GGA-PBEsol run on Fr2RbBiH5F in I4mm (remark: doubtful: the cell and its end members may not have kept one structure) finished: mixing energy relative to Fr2RbBiF6 and Fr2RbBiH6 in the Fm-3m structure = -12.65 meV/atom